Calculated properties

compound & symmetry & case & method & remark & defect formation energy [eV] \\
\hline
vanadium chromium boride (VCrB₂) & #38 & point defect v_V×, vs. pure elements, 28 atoms/cell & rMS-RPBEl & doubtful: it includes the strain energy of another functional's geometry & 3.68 \\